Computed values

monoclinic Cd3Pd3Sb2 in Pm, No. 6 by PET-OMAD-S (machine-learned potential) => volume per atom 19.2 Å³/atom
rock-salt scandium mononitride in Fm-3m, No. 225 by GGA-PBEsol => electronic DOS in a window of about ±0.2 eV centered on the Fermi energy 0.031 states/eV per atom, VRH shear modulus G 166.3 GPa, modulus of elasticity (Hill average) 396.4 GPa, elastic stiffness c11 429.4 GPa, elastic stiffness c12 106.4 GPa, elastic stiffness c44 169.7 GPa
tetragonal O8Ti3Zr in P-4m2, No. 115 by GGA-PBEsol => ρ 5.029 g cm⁻³, ⟨dNN⟩ 1.933 Å, lattice constant a 3.417 Å, c-axis length 10.26 Å, average distance from the Ti site to its 4 nearest neighbors 1.915 Å
Pt2RuNiSi4 in Pm by GGA-PBEsol (remark: doubtful: it includes the strain energy of another functional's geometry) => formation energy from the elements -0.66 eV/atom